Simulation summary

PBEsol run on cluster of 2 molybdenum atoms on a silanized, (101)-oriented α-cristobalite SiO2 substrate with 2.4 trimethylsilyloxy and 2.4 OH groups per square nanometre, best structure from the search, no reaction with the substrate (remark: the same calculation in r2SCAN+rVV10 missed its lab check; an atom lies within the surface; may include a change of the surface itself; rests on an intact structure that is metastable against reacting with the surface) finished: cluster binding energy per atom vs. separated adatoms on the surface (positive = bound) = 2.45 eV, reaction energy for cluster(N) → cluster(N−1) + isolated adatom, all adsorbed = 4.90 eV
r²SCAN+rVV10 run on Ni_5/c-TaN(100) (clean surface, distorted cubic substrate), best structure from the search, no reaction with the substrate (remark: this method missed its lab check; the slab's magnetism may be an artefact; a soft, vacancy-free slab, unlike the real crystal) finished: cluster binding energy per atom vs. separated adatoms on the surface (positive = bound) = 0.69 eV, reaction energy for cluster(N) → cluster(N−1) + isolated adatom, all adsorbed = 0.95 eV, E_form per atom (vs. bulk metal) = 0.99 eV, binding energy per atom relative to free atoms (positive = bound) = 3.85 eV, dissociation energy into adsorbed 3-atom and 2-atom clusters = 0.70 eV
RPBE run on Ag 2-atom cluster supported on TiN(111) with a complete NH layer occupying the next layer of N sites, best structure from the search, no reaction with the substrate (remark: the same calculation in r2SCAN+rVV10 missed its lab check; an idealized termination) finished: cluster binding energy per atom vs. separated adatoms on the surface (positive = bound) = 0.50 eV, reaction energy for cluster(N) → cluster(N−1) + isolated adatom, all adsorbed = 1.00 eV, E_form per atom (vs. bulk metal) = 1.18 eV, binding energy per atom relative to free atoms (positive = bound) = 0.83 eV
HSE06+D3(BJ)//r²SCAN+rVV10 run on Bi4 cluster adsorbed on clean alpha-Al2O3(0001), best structure from the search, no reaction with the substrate (remark: the same calculation in r2SCAN+rVV10 missed its lab check) finished: cluster binding energy per atom vs. separated adatoms on the surface (positive = bound) = 1.47 eV, binding energy per atom relative to free atoms (positive = bound) = 2.52 eV, dissociation energy into adsorbed 2-atom and 2-atom clusters = 1.80 eV
PBEsol run on Ag2 supported on H-capped Si(111), with a single H atom per top-layer Si atom, best structure from the search, no reaction with the substrate (remark: the same calculation in r2SCAN+rVV10 missed its lab check) finished: cluster binding energy per atom vs. separated adatoms on the surface (positive = bound) = 0.46 eV, reaction energy for cluster(N) → cluster(N−1) + isolated adatom, all adsorbed = 0.92 eV, E_form per atom (vs. bulk metal) = 1.70 eV, binding energy per atom relative to free atoms (positive = bound) = 1.39 eV
PBEsol run on a 5-atom W cluster on bare β-Si3N4(0001), lowest form found, unreacted with the surface (remark: the same calculation in r2SCAN+rVV10 missed its lab check; an atom lies within the surface; the surface is metastable, as it has a lower form; the flat form isn't level) finished: cluster binding energy per atom vs. separated adatoms on the surface (positive = bound) = -0.03 eV, reaction energy for cluster(N) → cluster(N−1) + isolated adatom, all adsorbed = -0.36 eV, E_form per atom (vs. bulk metal) = 1.76 eV, binding energy per atom relative to free atoms (positive = bound) = 7.39 eV
RPBE run on 6-atom Co cluster on the Cu(100) surface, best structure from the search, no reaction with the substrate (remark: the same calculation in r2SCAN+rVV10 missed its lab check) finished: cluster binding energy per atom vs. separated adatoms on the surface (positive = bound) = 0.75 eV, reaction energy for cluster(N) → cluster(N−1) + isolated adatom, all adsorbed = 0.84 eV, E_form per atom (vs. bulk metal) = 0.99 eV, binding energy per atom relative to free atoms (positive = bound) = 3.36 eV, dissociation energy into adsorbed 4-atom and 2-atom clusters = 1.07 eV, dissociation energy into adsorbed 3-atom and 3-atom clusters = 1.59 eV
PBEsol run on 2-atom gold nucleus on clean WC(0001) (W-terminated), best structure from the search, no reaction with the substrate (remark: the same calculation in r2SCAN+rVV10 missed its lab check) finished: cluster binding energy per atom vs. separated adatoms on the surface (positive = bound) = 0.01 eV, reaction energy for cluster(N) → cluster(N−1) + isolated adatom, all adsorbed = 0.02 eV, E_form per atom (vs. bulk metal) = -0.32 eV, binding energy per atom relative to free atoms (positive = bound) = 4.06 eV